DFT results

Ni<sub>3</sub>TeO<sub>8</sub> (P2) by hybrid DFT (HSE06) → calculated electronic band gap 0.41 eV
DySBr (Pmmn) by hybrid DFT (HSE06) (remark: 4f levels left out) → calculated electronic band gap 3.75 eV
Cs<sub>2</sub>SnN<sub>6</sub>H<sub>12</sub> (P-3) by hybrid DFT (HSE06) → calculated electronic band gap 4.25 eV
Rb2NaRhF6 (Fm-3m) by hybrid DFT (HSE06) → calculated electronic band gap 4.49 eV
niobium dioxide (NbO<sub>2</sub>) (P2<sub>1</sub>/c) by hybrid DFT (HSE06) → calculated electronic band gap 1.01 eV; vs experiment: NbO2 (I41/a): band gap 0.88 eV
ScCuBaTe<sub>3</sub> (P2<sub>1</sub>/m) by hybrid DFT (HSE06) → calculated electronic band gap 0.80 eV
Au<sub>5</sub>Mg<sub>4</sub>Ge (P4/mmm) by DFT (r2SCAN) → calculated electronic band gap 0.00 eV
Ba<sub>2</sub>P<sub>2</sub>TeO<sub>9</sub> (P-1) by GW (G0W0@r2SCAN) → calculated electronic band gap 6.32 eV
PtNiSr<sub>2</sub>O<sub>6</sub> (C2/m) by r2SCAN+U → calculated electronic band gap 0.00 eV
CrV3O9 (C2/c) by hybrid DFT (HSE06) → calculated electronic band gap 3.14 eV
IrSrTeO<sub>6</sub> (P-31c) by hybrid DFT (HSE06) → calculated electronic band gap 1.77 eV
La2Pd6Al (P-3m1) by DFT (r2SCAN) → calculated electronic band gap 0.00 eV
HgCu<sub>2</sub>O<sub>3</sub> (Pmmn) by hybrid DFT (HSE06) → calculated electronic band gap 1.21 eV
V<sub>2</sub>PaRbO<sub>8</sub> (P-3m1) by DFT (r2SCAN) → calculated electronic band gap 3.48 eV
AlSr<sub>6</sub>Sb<sub>2</sub> (P-62m) by r2SCAN+rVV10 → calculated electronic band gap 0.00 eV
SrPt2Bi4 (P42/mnm) by r2SCAN+rVV10 → calculated electronic band gap 0.00 eV
Zn<sub>2</sub>Ir<sub>2</sub>NiCoTa<sub>2</sub> (P-4m2) by DFT (r2SCAN) → calculated electronic band gap 0.00 eV
C<sub>14</sub>H<sub>8</sub>Cl<sub>2</sub>N<sub>4</sub> (P2<sub>1</sub>/c) by hybrid DFT (HSE06) → calculated electronic band gap 2.95 eV
CeAsP4 (P21/m) by hybrid DFT (HSE06) → calculated electronic band gap 0.60 eV
Cu<sub>3</sub>Ba<sub>2</sub>O<sub>4</sub>F<sub>2</sub> (I4/mmm) by hybrid DFT (HSE06) → calculated electronic band gap 2.49 eV
AuEu<sub>3</sub>O<sub>6</sub> (P-1) by hybrid DFT (HSE06) → calculated electronic band gap 3.01 eV
Al<sub>3</sub>CaLiN<sub>4</sub> (I4<sub>1</sub>/a) by DFT (r2SCAN) → calculated electronic band gap 3.56 eV
Ni<sub>2</sub>NbTe<sub>2</sub>Se (P2<sub>1</sub>/m) by hybrid DFT (HSE06) → calculated electronic band gap 0.00 eV
SrIrGe2 (Cmcm) by DFT (r2SCAN) → calculated electronic band gap 0.00 eV
paraelectric lead bismuth niobate by hybrid DFT (HSE06) → calculated electronic band gap 2.39 eV; vs experiment: PbBi2Nb2O9 (Cmc21): optical gap 2.88 eV
VN<sub>3</sub>S<sub>2</sub>Br<sub>2</sub> (P-1) by hybrid DFT (HSE06) → calculated electronic band gap 1.56 eV
MoBi<sub>6</sub>O<sub>12</sub> (R-3) by GW (G0W0@r2SCAN) → calculated electronic band gap 2.85 eV
TiYF<sub>6</sub> (Immm) by r2SCAN+U → calculated electronic band gap 1.82 eV
W<sub>2</sub>Cs<sub>3</sub>NCl<sub>10</sub> (I4/mmm) by hybrid DFT (HSE06) → calculated electronic band gap 1.16 eV
Pd2AuBi (Fm-3m) by hybrid DFT (HSE06) → calculated electronic band gap 0.00 eV
Ba<sub>2</sub>GeSb<sub>2</sub> (C2/m) by r2SCAN+rVV10 → calculated electronic band gap 0.00 eV
Ce<sub>2</sub>Te<sub>7</sub>O<sub>17</sub>Cl<sub>2</sub> (P2/c) by hybrid DFT (HSE06) → calculated electronic band gap 2.76 eV